HISS run on interstitial oxygen near the interfaces of SiO2 with the two polar faces of 4H-SiC (model 3), 5.6 Å inside 4H-SiC at interface 1 with SiO2 (Si face, (0001)), bonds to 1 C plus 2 Si in the +2 charge state and to 4 Si in the -2 charge state (remark: one site in one model; one charge is only metastable; a charge may be bound only by the small cell; the same calculation in HSE06 missed its lab check) finished: transition level above valence band of 4H-SiC (0/-1) = 4.10 eV